amorphous InGaZnO4 of low density (5.24 g/cm³), In atom (bonded to 6 O; 2.57 Å from the defect) at interstitial H (charge -1; as a hydroxyl; nearest metals In at 2.6 Å, In at 2.6 Å, Ga at 2.7 Å, Ga at 2.8 Å and In at 2.8 Å)
functional: r2SCAN meta-GGA
remark: not checked against measurements; a learned potential made the glass; metals trap two of the electrons, and in HSE06 such forms are almost never as stable as charge +1; without the cell's charged background, about 0.2 eV higher per unit of positive charge; with the core hole its sign may differ
initial-state In 1s binding-energy shift (relative to its element's mean in the defect-free film): 0.08 eV
initial-state In 1s binding-energy shift (relative to the same atom without the defect): -0.01 eV